Task: estimate the r²SCAN on HSE06 geometries result for a vacancy of Si next to interstitial H in zinc-blende SiGe (space group F-43m) (an ordered alloy, charge -2, spin 1/2, about Cs symmetry, nucleus: Ge with 4 Si at 2.41 to 2.43 Å, 4.17 Å from the atom with the most spin, mean of 2 alike) (remark: the isotropic part lacks core polarization).
Answer: isotropic component of the germanium-73 hyperfine tensor -11.3 MHz and anisotropic ⁷³Ge hyperfine coupling constant b (A∥ = a + 2b) -1.74 MHz

Q: What does r²SCAN on HSE06 geometries give for Ge incorporated on the Si sublattice next to C incorporated on the O sublattice in α-quartz silicon(IV) oxide (space group P3221) (charge 0, spin 1, about C1 symmetry, nucleus: Ge with 3 O at 1.73 to 1.74 Å and 1 C at 1.85 Å, part of the defect, 1.85 Å from the atom with the most spin) (remark: the isotropic part lacks core polarization)?
A: The isotropic component of the germanium-73 hyperfine tensor is 16.5 MHz and the anisotropic ⁷³Ge hyperfine coupling constant b (A∥ = a + 2b) is 1.03 MHz.